When Ag₃In₂GaTe₆ (C2) is calculated with r2SCAN+D3(BJ)-ATM, the energy of mixing from AgGaTe2 and AgInTe2 in the P-4m2 structure is -1.063 meV/atom.